First-principles data

## zinc tin antimonide (space group #115)
r2SCAN+rVV10 results
states at the Fermi level: 0.020 per eV per atom

## Ca2Ni3ZnP4 (space group #115)
r2SCAN meta-GGA results
absorption of a small sphere in water (400 to 700 nm): 19 μm²/μm³
absorption of a small sphere in water (700 to 1350 nm): 9.4 μm²/μm³

## Sc4BSe3 (space group #65)
r2SCAN meta-GGA results
plasma frequency: 3.33 eV
rms Fermi velocity: 5.41 ×10⁵ m/s
resistivity times mean free path: 24.6 ×10⁻¹⁶ Ω m²
lowest plasma frequency: 2.97 eV
highest plasma frequency: 3.61 eV
resistivity times mean free path along best axis: 22.5 ×10⁻¹⁶ Ω m²

## LiTc2Br8 (space group #1)
r2SCAN+rVV10 results
mean Bader basin volume (Li): 3.7 Å³
mean Bader basin volume (Tc): 14.2 Å³
mean Bader basin volume (Br): 32.6 Å³

## monetite (DCPA) (space group #1)
HSE06 hybrid DFT results
calculated least direct gap: 7.38 eV
calculated band gap with spin-orbit coupling: 7.38 eV

## LaAu2In4 (space group #62)
r2SCAN meta-GGA results
plasma frequency: 3.16 eV
rms Fermi velocity: 5.56 ×10⁵ m/s
resistivity times mean free path: 29.3 ×10⁻¹⁶ Ω m²
lowest plasma frequency: 2.52 eV
highest plasma frequency: 4.07 eV
resistivity times mean free path along best axis: 17.7 ×10⁻¹⁶ Ω m²

## YIr3Zn2 (space group #191)
r2SCAN meta-GGA results
volume: 16.8 Å³/atom

## Ag2GeTeO6 (space group #146)
r2SCAN meta-GGA results
hole mass (in the ab plane): 2.9 m_e
hole mass (along c): 1.3 m_e